Relaxed structures from a DFT study of interstitial Li at the P core of the 30° Shockley partial in GaP (F-43m)

They can include metastable forms and reference structures, such as a clean host or a free molecule. Learned potentials proposed many of the starting structures, and made any amorphous part.

The defect in the dipole's cell (Ga288LiP288, charge -1), relaxed in r2SCAN:
577
Lattice="20.6184 -18.908 0.9328 19.5518 18.908 -0.8187 0 0 15.4207" pbc="T T T"
P 12.015 9.045 -0.345
Ga 27.626 9.832 -0.273
P 16.538 5.895 -0.178
Ga 25.444 6.675 -0.196
P 18.742 9.033 -0.156
P 25.415 9.03 -0.199
Ga 14.261 9.823 -0.224
P 14.283 12.189 -0.197
Ga 16.604 3.536 -0.117
Ga 23.29 3.531 -0.093
P 23.226 5.889 -0.145
Ga 18.769 6.675 -0.145
Ga 20.97 9.816 -0.149
P 20.971 12.175 -0.113
Ga 16.526 12.969 -0.124
Ga 23.194 12.961 -0.138
P 23.212 15.319 -0.061
Ga 14.628 0.387 0.038
P 16.582 15.329 -0.04
Ga 18.822 16.13 -0.012
P 12.471 -0.447 0.122
Ga 25.825 -2.747 0.228
Ga 12.495 -2.817 0.263
P 28.167 -6.666 0.388
Ga 10.323 -6.064 0.438
P 10.349 -3.752 0.447
P 30.424 -3.447 0.388
Ga 30.407 -5.833 0.48
P 8.074 -6.737 0.577
Ga 5.871 -2.796 0.709
Ga 32.692 -2.7 0.827
P 5.901 -0.421 0.887
Ga 3.75 0.41 0.953
P 39.607 -0.408 1.067
Ga 37.416 0.398 1.121
P 32.865 -0.354 1.229
P 4.05 2.765 1.173
Ga 6.315 3.53 1.222
P 6.387 5.895 1.337
Ga 33.164 3.603 1.443
P 33.201 5.951 1.478
Ga 8.637 6.674 1.488
P 11.007 2.688 1.604
P 30.952 2.886 1.61
Ga 28.76 6.728 1.61
P 28.748 9.07 1.631
Ga 10.895 9.863 1.556
P 9.217 -0.616 1.652
Ga 13.232 3.528 1.721
P 13.169 5.892 1.653
P 26.56 5.9 1.723
Ga 15.407 6.678 1.735
P 15.388 9.041 1.716
Ga 24.306 9.816 1.738
P 17.735 2.747 1.833
P 24.406 2.746 1.839
Ga 19.955 3.532 1.845
Ga 26.615 3.539 1.776
P 19.89 5.89 1.79
Ga 22.113 6.674 1.783
P 22.084 9.031 1.774
Ga 17.625 9.821 1.77
P 17.635 12.182 1.805
P 24.301 12.171 1.771
Ga 19.867 12.968 1.825
P 28.884 -0.391 1.883
Ga 24.535 0.387 1.937
P 19.907 15.328 1.906
Ga 22.133 16.129 1.891
P 15.697 -0.407 1.995
P 22.324 -0.405 1.973
Ga 11.32 0.351 1.99
Ga 17.89 0.39 1.972
P 18.002 -16.142 2.125
Ga 20.226 -15.343 2.097
P 20.235 -3.545 2.105
Ga 15.793 -2.767 2.115
Ga 22.458 -2.762 2.108
P 20.293 -12.982 2.169
Ga 15.864 -12.182 2.222
Ga 22.524 -12.196 2.183
P 15.869 -9.827 2.244
P 22.548 -9.834 2.206
Ga 18.088 -9.044 2.203
P 18.069 -6.687 2.184
P 24.778 -6.692 2.223
Ga 13.626 -5.934 2.245
Ga 20.29 -5.904 2.171
P 13.596 -3.578 2.194
P 26.971 -3.536 2.198
Ga 29.203 -2.709 2.239
Ga 30.937 0.629 2.242
Ga 24.785 -9.055 2.255
Ga 27.013 -5.897 2.29
Ga 9.212 -2.912 2.319
P 29.277 -9.856 2.39
Ga 11.433 -9.106 2.352
P 11.431 -6.772 2.359
P 31.532 -6.665 2.442
Ga 6.967 -5.952 2.523
P 6.98 -3.602 2.587
Ga 33.785 -5.91 2.653
P 33.835 -3.548 2.737
Ga 7.196 0.315 2.739
Ga 36.1 -2.778 2.831
P 2.682 -0.409 2.864
Ga 0.5 0.402 2.917
P 36.327 -0.419 3.036
Ga 34.138 0.362 3.131
P 7.519 2.707 3.155
P 34.245 2.753 3.329
Ga 9.84 3.527 3.425
Ga 32.098 6.725 3.428
Ga 29.886 3.698 3.549
P 9.784 5.884 3.451
P 29.859 6.021 3.541
P 12.021 9.055 3.51
Ga 12.033 6.681 3.555
Ga 14.265 9.834 3.633
Ga 27.635 9.836 3.577
P 14.374 2.738 3.687
P 27.727 2.758 3.698
Ga 16.602 3.534 3.741
P 16.537 5.894 3.679
P 23.231 5.891 3.709
Ga 18.768 6.675 3.711
Ga 25.448 6.683 3.657
P 18.745 9.034 3.699
P 25.419 9.038 3.655
Ga 20.973 9.82 3.706
P 14.28 12.2 3.661
P 20.979 12.18 3.74
Ga 16.523 12.973 3.736
Ga 23.204 12.971 3.713
Ga 27.8 0.375 3.827
P 21.076 2.744 3.785
Ga 23.29 3.532 3.761
P 16.573 15.333 3.827
P 23.243 15.33 3.783
P 19.002 -0.401 3.912
P 25.605 -0.405 3.904
Ga 14.55 0.38 3.889
Ga 21.208 0.386 3.892
Ga 18.812 16.131 3.85
P 21.324 -16.139 4.018
Ga 23.566 -15.341 4.039
Ga 19.113 -2.759 4.023
P 12.359 -0.426 3.964
Ga 16.9 -15.348 4.07
P 16.96 -12.983 4.136
P 23.638 -12.981 4.114
Ga 19.182 -12.195 4.105
P 19.199 -9.833 4.129
Ga 21.426 -9.049 4.13
P 21.411 -6.689 4.109
Ga 16.952 -5.904 4.113
Ga 23.642 -5.909 4.135
P 23.588 -3.55 4.06
P 16.902 -3.547 4.053
Ga 12.463 -2.79 4.105
Ga 25.816 -2.755 4.093
Ga 25.886 -12.215 4.189
P 25.918 -9.843 4.196
Ga 14.758 -9.048 4.183
P 14.739 -6.695 4.172
P 28.17 -6.669 4.244
P 30.438 -3.446 4.239
P 12.546 -9.842 4.27
Ga 28.159 -9.048 4.296
Ga 10.303 -5.975 4.272
Ga 30.412 -5.834 4.334
P 10.286 -3.636 4.258
P 8.076 -6.725 4.427
Ga 5.912 -2.764 4.549
Ga 32.728 -2.733 4.671
P 6.052 -0.403 4.713
Ga 31.005 0.625 4.724
Ga 3.861 0.384 4.766
P 39.568 -0.408 4.946
Ga 37.371 0.397 5.009
P 4.073 2.751 5.015
P 33.053 -0.413 5.077
Li 8.731 1.653 5.061
Ga 6.338 3.502 5.108
P 6.4 5.876 5.186
Ga 33.184 3.61 5.279
P 33.208 5.956 5.335
P 30.987 2.871 5.427
Ga 8.645 6.659 5.361
Ga 10.896 9.861 5.414
P 10.992 2.694 5.489
P 13.163 5.889 5.513
Ga 28.756 6.744 5.492
P 28.744 9.086 5.497
P 9.106 -0.612 5.601
Ga 13.239 3.524 5.584
Ga 26.607 3.547 5.613
P 19.89 5.889 5.646
P 26.557 5.908 5.58
Ga 15.404 6.676 5.591
Ga 22.113 6.673 5.637
P 15.388 9.039 5.57
P 22.084 9.031 5.629
Ga 17.626 9.819 5.624
Ga 24.305 9.817 5.593
P 24.299 12.171 5.625
P 29.062 -0.341 5.728
P 17.731 2.747 5.691
P 24.4 2.748 5.695
Ga 19.952 3.53 5.702
P 17.641 12.18 5.657
Ga 19.873 12.969 5.677
Ga 22.154 16.131 5.734
P 15.664 -0.401 5.838
P 22.302 -0.406 5.843
Ga 17.868 0.39 5.819
Ga 24.503 0.389 5.817
P 19.923 15.329 5.754
Ga 11.211 0.293 5.9
P 17.993 -16.142 5.984
Ga 20.221 -15.344 5.957
P 20.291 -12.982 6.026
Ga 22.523 -12.193 6.041
P 18.065 -6.684 6.045
Ga 20.287 -5.903 6.03
P 13.569 -3.555 6.042
P 20.23 -3.545 5.966
Ga 15.772 -2.76 5.968
Ga 22.451 -2.762 5.968
Ga 15.868 -12.177 6.078
P 15.869 -9.822 6.104
P 22.551 -9.831 6.061
Ga 24.789 -9.051 6.109
Ga 18.088 -9.042 6.061
P 24.786 -6.686 6.077
Ga 13.612 -5.912 6.098
Ga 27.024 -5.886 6.144
P 26.994 -3.519 6.051
Ga 29.232 -2.678 6.088
P 29.281 -9.867 6.247
Ga 11.421 -9.066 6.203
P 11.407 -6.722 6.2
Ga 9.177 -2.847 6.208
P 31.53 -6.666 6.3
Ga 6.962 -5.945 6.377
P 6.965 -3.603 6.448
Ga 33.781 -5.908 6.519
P 33.824 -3.545 6.616
Ga 36.086 -2.767 6.698
P 2.733 -0.406 6.679
Ga 0.544 0.399 6.748
Ga 7.271 0.237 6.807
P 36.261 -0.403 6.932
Ga 34.053 0.42 7.051
P 7.496 2.674 7.063
P 34.234 2.785 7.194
P 9.777 5.845 7.318
Ga 32.09 6.73 7.28
Ga 9.794 3.458 7.372
Ga 29.892 3.596 7.383
P 29.874 5.953 7.386
Ga 12.017 6.668 7.418
P 12.019 9.047 7.366
Ga 27.627 9.854 7.434
P 27.709 2.775 7.542
P 16.535 5.895 7.535
Ga 25.444 6.682 7.514
P 25.417 9.039 7.511
Ga 14.263 9.826 7.488
P 14.286 12.191 7.514
Ga 27.877 0.422 7.619
P 14.365 2.741 7.555
P 21.072 2.743 7.643
Ga 16.592 3.535 7.597
Ga 23.288 3.533 7.618
P 23.227 5.892 7.566
Ga 18.766 6.674 7.567
P 18.743 9.034 7.555
Ga 20.972 9.818 7.562
P 20.976 12.178 7.596
Ga 16.53 12.97 7.587
Ga 23.2 12.967 7.569
P 23.231 15.324 7.643
P 25.665 -0.393 7.729
P 16.59 15.33 7.672
Ga 18.833 16.13 7.7
P 12.359 -0.415 7.847
P 18.968 -0.4 7.772
Ga 14.539 0.382 7.752
Ga 21.18 0.384 7.754
P 21.338 -16.14 7.866
Ga 16.901 -15.345 7.932
Ga 23.581 -15.347 7.881
P 16.881 -3.541 7.909
P 23.597 -3.545 7.911
Ga 19.097 -2.758 7.879
Ga 25.826 -2.747 7.939
P 16.962 -12.981 7.992
P 23.645 -12.985 7.962
Ga 19.184 -12.195 7.962
Ga 25.892 -12.218 8.034
P 19.203 -9.833 7.984
P 25.92 -9.845 8.046
Ga 14.747 -9.041 8.038
Ga 21.43 -9.048 7.985
P 14.721 -6.684 8.027
P 21.417 -6.688 7.962
Ga 16.939 -5.9 7.969
Ga 23.648 -5.905 7.987
Ga 12.444 -2.773 7.968
P 12.529 -9.824 8.124
Ga 28.16 -9.051 8.15
P 28.168 -6.671 8.099
Ga 10.295 -5.943 8.136
P 10.268 -3.61 8.136
P 30.425 -3.449 8.099
Ga 30.408 -5.836 8.191
P 8.072 -6.714 8.283
Ga 5.898 -2.787 8.423
Ga 32.692 -2.702 8.539
P 5.986 -0.426 8.641
Ga 3.822 0.394 8.627
P 39.626 -0.409 8.786
Ga 37.429 0.395 8.838
P 32.864 -0.356 8.941
P 4.071 2.757 8.871
Ga 6.339 3.518 8.976
P 6.394 5.89 9.038
Ga 33.164 3.604 9.153
P 33.202 5.952 9.186
Ga 8.646 6.658 9.213
P 30.952 2.887 9.319
Ga 28.761 6.74 9.319
P 28.744 9.085 9.339
Ga 10.896 9.86 9.269
P 10.979 2.688 9.354
Ga 13.199 3.522 9.446
P 13.162 5.89 9.37
P 26.562 5.906 9.433
Ga 15.4 6.676 9.448
P 15.388 9.04 9.428
Ga 24.303 9.817 9.448
P 9.073 -0.541 9.511
P 17.721 2.745 9.547
P 24.407 2.748 9.548
Ga 26.616 3.544 9.486
P 19.886 5.887 9.502
Ga 22.11 6.672 9.494
P 22.082 9.03 9.485
Ga 17.625 9.821 9.48
P 17.64 12.183 9.516
P 24.298 12.17 9.482
Ga 19.873 12.971 9.534
P 28.886 -0.391 9.591
Ga 24.535 0.389 9.645
Ga 19.945 3.528 9.557
P 19.924 15.332 9.617
Ga 22.156 16.133 9.597
P 15.626 -0.397 9.72
P 22.325 -0.405 9.68
Ga 11.159 0.334 9.747
Ga 17.84 0.388 9.688
P 18.009 -16.144 9.835
Ga 20.234 -15.347 9.806
P 20.234 -3.545 9.813
Ga 15.755 -2.755 9.83
Ga 22.456 -2.762 9.817
P 20.297 -12.985 9.878
Ga 15.864 -12.18 9.932
Ga 22.529 -12.199 9.893
P 22.551 -9.836 9.915
Ga 18.088 -9.043 9.912
P 18.067 -6.686 9.892
P 24.78 -6.693 9.93
Ga 20.289 -5.903 9.88
P 13.548 -3.546 9.91
P 26.973 -3.537 9.908
Ga 29.204 -2.709 9.949
P 15.869 -9.825 9.952
Ga 24.787 -9.057 9.96
Ga 13.6 -5.902 9.96
Ga 27.014 -5.898 10
Ga 30.937 0.629 9.951
P 29.281 -9.866 10.103
Ga 11.411 -9.041 10.065
P 11.386 -6.686 10.076
Ga 9.157 -2.763 10.072
P 31.533 -6.667 10.153
Ga 6.962 -5.95 10.235
P 6.976 -3.614 10.307
Ga 33.786 -5.911 10.364
P 33.837 -3.549 10.448
Ga 36.103 -2.779 10.541
P 2.749 -0.404 10.569
Ga 0.548 0.397 10.628
Ga 7.259 0.365 10.567
P 36.33 -0.42 10.745
Ga 34.14 0.361 10.839
P 7.481 2.721 10.906
P 34.248 2.751 11.036
Ga 32.095 6.733 11.127
Ga 9.763 3.447 11.194
P 9.774 5.84 11.175
P 29.858 6.024 11.247
P 12.016 9.045 11.223
Ga 29.886 3.7 11.257
Ga 12.012 6.664 11.271
Ga 14.259 9.828 11.343
Ga 27.635 9.838 11.29
P 14.351 2.736 11.408
P 27.728 2.759 11.406
P 16.529 5.888 11.39
P 23.231 5.891 11.419
Ga 18.762 6.671 11.422
Ga 25.448 6.685 11.367
P 18.742 9.032 11.41
P 25.419 9.04 11.365
Ga 20.971 9.818 11.417
P 14.279 12.196 11.371
Ga 16.523 12.971 11.446
Ga 23.206 12.969 11.425
Ga 27.801 0.376 11.534
P 21.076 2.743 11.492
Ga 16.584 3.526 11.456
Ga 23.289 3.531 11.47
P 20.979 12.179 11.452
P 16.576 15.332 11.536
P 23.246 15.331 11.504
P 18.997 -0.402 11.607
P 25.607 -0.405 11.611
Ga 14.474 0.379 11.639
Ga 21.204 0.385 11.594
Ga 18.817 16.13 11.557
P 21.337 -16.141 11.726
Ga 23.579 -15.349 11.738
Ga 19.107 -2.76 11.728
P 12.251 -0.415 11.744
Ga 16.903 -15.35 11.778
P 16.963 -12.985 11.842
P 23.645 -12.986 11.82
Ga 19.185 -12.197 11.812
P 19.202 -9.835 11.836
Ga 21.429 -9.051 11.838
P 21.413 -6.691 11.816
Ga 16.948 -5.904 11.818
Ga 23.644 -5.911 11.842
P 23.59 -3.552 11.767
P 16.895 -3.547 11.751
Ga 12.427 -2.767 11.844
Ga 25.817 -2.755 11.801
Ga 25.889 -12.208 11.888
P 25.918 -9.838 11.901
Ga 14.756 -9.044 11.887
P 14.733 -6.691 11.87
P 30.438 -3.445 11.949
P 12.541 -9.831 11.96
Ga 28.161 -9.047 12.003
P 28.171 -6.668 11.953
Ga 10.268 -5.897 12.022
Ga 30.412 -5.833 12.043
P 10.22 -3.529 12.037
P 8.067 -6.723 12.144
Ga 5.924 -2.793 12.27
Ga 32.728 -2.733 12.38
Ga 31.004 0.626 12.432
P 6.101 -0.425 12.458
Ga 3.895 0.396 12.502
P 39.582 -0.407 12.645
Ga 37.381 0.397 12.714
P 4.078 2.763 12.731
P 33.051 -0.413 12.785
Ga 6.336 3.544 12.805
P 6.39 5.908 12.896
Ga 33.184 3.608 12.983
P 33.209 5.955 13.032
P 30.987 2.871 13.135
Ga 8.643 6.666 13.06
Ga 10.894 9.863 13.123
P 10.939 2.665 13.209
P 13.15 5.872 13.226
Ga 28.756 6.738 13.201
P 28.745 9.079 13.206
Ga 13.188 3.499 13.3
Ga 26.607 3.545 13.322
P 26.557 5.905 13.289
Ga 15.393 6.666 13.302
Ga 22.112 6.671 13.346
P 15.383 9.031 13.28
P 22.081 9.028 13.34
Ga 17.621 9.815 13.334
Ga 24.303 9.81 13.305
P 24.292 12.164 13.342
P 29.061 -0.341 13.438
P 17.734 2.745 13.396
P 24.4 2.747 13.404
Ga 19.955 3.529 13.41
P 19.889 5.888 13.355
P 17.638 12.176 13.368
Ga 19.87 12.967 13.387
Ga 22.145 16.132 13.447
P 15.685 -0.408 13.532
P 22.305 -0.408 13.545
Ga 17.883 0.388 13.518
Ga 24.505 0.387 13.523
P 19.917 15.328 13.466
P 17.997 -16.142 13.693
Ga 20.226 -15.345 13.662
P 20.293 -12.983 13.734
Ga 22.526 -12.195 13.746
P 18.068 -6.687 13.747
Ga 20.289 -5.905 13.735
P 13.581 -3.571 13.741
P 20.232 -3.547 13.668
Ga 15.781 -2.767 13.674
Ga 22.453 -2.764 13.674
Ga 11.17 0.345 13.734
Ga 15.87 -12.179 13.782
P 15.871 -9.825 13.805
P 22.551 -9.832 13.77
Ga 24.789 -9.051 13.817
Ga 18.09 -9.044 13.766
P 24.786 -6.686 13.786
Ga 13.619 -5.926 13.805
P 26.994 -3.518 13.76
Ga 29.232 -2.677 13.797
Ga 11.424 -9.083 13.899
P 11.414 -6.741 13.891
Ga 27.023 -5.885 13.852
P 29.28 -9.861 13.957
P 31.53 -6.664 14.01
Ga 6.957 -5.97 14.095
Ga 9.166 -2.892 14.078
Ga 33.781 -5.908 14.228
P 6.953 -3.626 14.182
P 33.823 -3.545 14.325
Ga 36.084 -2.766 14.405
P 2.73 -0.403 14.394
Ga 0.538 0.401 14.455
Ga 7.069 0.388 14.46
P 36.259 -0.401 14.634
P 7.461 2.727 14.747
P 9.157 -0.604 14.791
Ga 34.051 0.423 14.757
P 34.233 2.788 14.902
P 9.768 5.846 15.026
Ga 32.095 6.713 14.981
Ga 9.759 3.459 15.051
Ga 29.892 3.591 15.093
P 29.875 5.947 15.095
Ga 12.012 6.666 15.123
Ga 27.876 0.42 15.329
P 14.382 2.737 15.253
P 27.708 2.772 15.252
P 25.663 -0.394 15.439
P 21.076 2.742 15.35
P 18.988 -0.403 15.47
Ga 21.194 0.384 15.458
P 21.332 -16.139 15.579
Ga 16.901 -15.343 15.639
Ga 23.572 -15.344 15.59
P 16.898 -3.551 15.609
P 23.596 -3.546 15.621
Ga 19.11 -2.76 15.584
P 16.961 -12.98 15.7
P 23.641 -12.982 15.675
Ga 19.184 -12.194 15.669
Ga 25.885 -12.208 15.746
P 19.202 -9.832 15.692
Ga 14.754 -9.056 15.743
Ga 21.429 -9.048 15.694
P 14.735 -6.701 15.728
P 21.416 -6.688 15.671
Ga 16.95 -5.909 15.674
Ga 23.647 -5.906 15.697
P 12.538 -9.847 15.817
P 25.916 -9.838 15.761
Ga 28.157 -9.044 15.856
